Simulation summary

A neutral Ge vacancy (site 1 of 5) in Ge5N8Sn [Pm] (28-site supercell) was studied in DFT (LDA), where its net spin magnetisation per cell equals 3.999 μB and its largest on-site spin moment equals 0.642 μB.
Within HSE03, substitutional B in a sheet of carbon (with 5.56% boron) (remark: doubtful: the k-mesh, or the interpolation on it, may be too coarse) is found to have a net spin magnetisation per cell of 0.000 μB and a largest on-site spin moment of 0.000 μB.
Within DFT (r2SCAN), a neutral Ti vacancy (site 1 of 3) in Ba2SrTi3O9 [P4mm] (30-atom cell) is found to have a net spin magnetisation per cell of 4 μB and a largest on-site spin moment of 0.504 μB.
Within DFT (r2SCAN), a neutral Ge vacancy in GeO4Ti [Cmmm] (24-site supercell) is found to have a net spin magnetisation per cell of 4 μB and a largest on-site spin moment of 0.885 μB.
A neutral Cd vacancy (site 6 of 6) in Cd6SSe5 [P3m1] (36-site supercell) was studied in PBE+D3 (remark: doubtful), where its net spin magnetisation per cell equals 0.312 μB and its largest on-site spin moment equals 0.054 μB.
Within PBE+rVV10L+U, In on the W site in MoSe3TeW [P3m1] (1 in every 4 substituted) (remark: doubtful) is found to have a net spin magnetisation per cell of 0.373 μB and a largest on-site spin moment of 0.056 μB.
Ba on the K site in C2CaK2O6 [R-3m] (1 in every 8 substituted) was studied in revPBE+D3(BJ) (remark: doubtful), where its net spin magnetisation per cell equals 0.249 μB and its largest on-site spin moment equals 0.020 μB.
Mn on the Mo site in AlBMo [C2/c] (1 in every 10 substituted) was studied in DFT (r2SCAN) (remark: doubtful), where its net spin magnetisation per cell equals 2.687 μB.
A neutral Ga vacancy (site 4 of 4) in Ga2SSe [P-3m1] (48-site supercell) was studied in r2SCAN+D3(BJ) (remark: doubtful), where its net spin magnetisation per cell equals 0.119 μB and its largest on-site spin moment equals 0.006 μB.
Within DFT (r2SCAN), Sn on the Co site in HT-lithium cobalt oxide ((0001)-oriented, in-plane biaxial strain of +2%, 1 of 13 sites doped) is found to have a net spin magnetisation per cell of 1 μB and a largest on-site spin moment of 0.170 μB.
Li on the Ni site in nickel oxide [R-3m] (1 in every 14 substituted) was studied in WC, where its net spin magnetisation per cell equals 1 μB and its largest on-site spin moment equals 1.322 μB.
Within DFT-PBEsol, a neutral Al vacancy (site 1 of 3) in ScIn2Al3N6 [P3m1] (36-atom cell) (remark: doubtful: the moment doesn't fit the electron count, so bands are partly filled on this k-mesh) is found to have a net spin magnetisation per cell of 2.84 μB and a largest on-site spin moment of 0.472 μB.
Within HSEsol, a neutral N vacancy (site 3 of 8) in SiGe5N8 [Pm] (28-atom cell) (remark: doubtful) is found to have a net spin magnetisation per cell of 0.001 μB and a largest on-site spin moment of 0.000 μB.
Neutral interstitial H in Hf3O8Zr [I-42m] (24-site supercell) was studied in DFT (LDA) (remark: doubtful), where its net spin magnetisation per cell equals 0.000 μB and its largest on-site spin moment equals 0.000 μB.
A neutral Ga vacancy in zinc-blende GaSb [F-43m] (32-atom cell) was studied in DFT-PBE (remark: doubtful), where its net spin magnetisation per cell equals 0.036 μB and its largest on-site spin moment equals 0.001 μB.
A neutral Sb vacancy (3-fold site) in GeSb4Te4 [P-3m1] (36-atom cell) was studied in DFT-PBE (remark: doubtful: the moment doesn't fit the electron count, so bands are partly filled on this k-mesh), where its net spin magnetisation per cell equals 1.225 μB and its largest on-site spin moment equals 0.110 μB.
Within DFT-PBEsol, As on the S site in Mg4SSe3 [Pm] (1 in every 4 substituted) is found to have a net spin magnetisation per cell of 1 μB and a largest on-site spin moment of 0.298 μB.
Within PBE+D3, a neutral Bi vacancy in demicheleite-(Cl) (BiSCl) [Pnma] (24-atom cell) is found to have a net spin magnetisation per cell of 1 μB and a largest on-site spin moment of 0.071 μB.
Cl on the O site (next to 1 Hf and 1 Zr) in Ba2HfO6Zr [P4/mmm] (with 16.7% chlorine) was studied in DFT-PBEsol (remark: doubtful), where its net spin magnetisation per cell equals 0.128 μB and its largest on-site spin moment equals 0.021 μB.
Within optB86b-vdW, S on the Br site in BrClLiNa [R3m] ((0001)-oriented, in-plane biaxial strain of -1.5%, 1 of 7 sites doped) is found to have a net spin magnetisation per cell of 1 μB and a largest on-site spin moment of 0.418 μB.
Cd on the Li site in griceite (lithium fluoride) (1 in every 16 substituted) was studied in DFT-PBE, where its net spin magnetisation per cell equals 0.981 μB and its largest on-site spin moment equals 0.240 μB.
Within optB88-vdW, a neutral Ge vacancy (site 4 of 9) in Ge9Si [Cm] (30-atom cell) (remark: doubtful) is found to have a net spin magnetisation per cell of 0.227 μB and a largest on-site spin moment of 0.030 μB.
Within DFT (LDA), a neutral Sb vacancy (next to 1 Ga and 3 In) in GaInPSb [R3m] (32-site supercell) (remark: doubtful) is found to have a net spin magnetisation per cell of 0.299 μB and a largest on-site spin moment of 0.028 μB.
Within PBE+D3, Sb on the Si site (site 3 of 3) in silica [C2] (1 in every 8 substituted) is found to have a net spin magnetisation per cell of 1 μB and a largest on-site spin moment of 0.221 μB.